| Crystal | System | Method | Remark | ε_∞ (mean) |
|---|---|---|---|---|
| monoclinic (P21/c) HfO2 with Y on 12.5% of the cation sites and W on 6.25% of the cation sites | stress-free, one quasi-random Hf26Y4W2O64 cell | GGA-PBEsol | not checked against measurements | 5.06 |
| polar orthorhombic ZrO2 (space group Pca2_1) with 6.25% of the cations replaced by Mg and 6.25% by W | stress-free, one quasi-random Zr28Mg2W2O64 cell | LDA | not checked against measurements | 5.55 |
| polar o-Hf0.5Zr0.5O2 with 6.25% of the cations replaced by Li and 4.69% of the O sites left vacant as compensation | stress-free, one quasi-random Hf15Zr15Li2O61 cell | GGA-PBEsol | not checked against measurements; the polar phase is strongly distorted | 5.11 |
| polar orthorhombic (Pca21) Hf0.25Zr0.75O2 with Ti on 3.12% of the cation sites | stress-free, one quasi-random Zr24Hf7TiO64 cell | HSE | not checked against measurements | 4.66 |
| P42/nmc tetragonal HfO2 containing 3.12% calcium and 6.25% tantalum on the metal sites | stress-free, one quasi-random Hf29Ta2CaO64 cell | r²SCAN | not checked against measurements; the tetragonal cell is distorted, and is tetragonal only on average | 4.77 |
| Ga-doped tetragonal (P42/nmc) Hf0.25Zr0.75O2 with Ga on 12.5% of cation sites and compensating vacancies on 3.12% of O sites | stress-free, one quasi-random Zr21Hf7Ga4O62 cell | HSE | not checked against measurements; the tetragonal cell is distorted, and is tetragonal only on average | 4.51 |
| tetragonal (P42/nmc) Hf0.5Zr0.5O2 with Al on 6.25% of the cation sites and Cl on 3.12% of the anion sites | stress-free, one quasi-random Hf15Zr15Al2O62Cl2 cell | r²SCAN+rVV10 | not checked against measurements; the tetragonal cell is distorted, and is tetragonal only on average; the cell is held, and may deform if free | 4.82 |
| polar orthorhombic (Pca21) Hf0.75Zr0.25O2 with Ca on 3.12% of the cation sites and compensating vacancies on 1.56% of the O sites | stress-free, one quasi-random Hf23Zr8CaO63 cell | GGA-PBEsol | not checked against measurements | 5.16 |